When the insertion reaction IrCl3 + SiF2 → Ir(SiClF2)Cl2 in the gas phase is calculated with ωB97X-D3(BJ), the Ir–Cl bond distance (reacting bond, first reactant) is 2.18 Å, the Mayer bond order of the reacting Ir-Cl bond in the first reactant is 1.14 and the Ir Hirshfeld charge (first reactant) is 0.28 e.
When gas-phase protolytic ligand exchange between IrCl(CO)3 and CH3CH(CH3)OH forming Ir(CH3CH(CH3)O)(CO)3 and HCl is calculated with ωB97X-D3(BJ), the Ir–Cl bond distance (reacting bond, first reactant) is 2.33 Å, the Mayer bond order of the reacting Ir-Cl bond in the first reactant is 0.75, the Ir Hirshfeld charge (first reactant) is 0.00 e, the separation between the H and O atoms of the second reactant's reacting bond is 0.96 Å and the Mayer bond order (MBO) of the reactive H–O bond in the second reactant is 0.98.